Calculated properties

α-cristobalite SiO2(101) with 4.9 F per nm², ligand transfer F* + SiF2Cl2 → Cl* + SiF3Cl, which hands Cl to a top Si atom (originally bonded to 3 O and 1 F), 1.63 nm² cell by r²SCAN+rVV10 -> zero-point correction to the activation barrier (from the adsorbed state) -0.01 eV, zero-point correction to the transition-state energy (relative to the separated reactants) 0.00 eV, zero-point correction to the adsorption energy before reaction 0.01 eV, zero-point correction to the reaction energy (from the separated reactants to the separated products) 0.00 eV
Ge(001)-(2×1):H surface, apart from the reacting sites, reaction F* + H* → HF(g) (recombinative desorption) at neighbouring atoms of two dimers in one row (Ge-F and Ge-H), 2.56 nm² surface cell by r²SCAN+rVV10 -> zero-point correction to the activation barrier -0.09 eV, zero-point correction to the reaction energy (to the separated products) -0.02 eV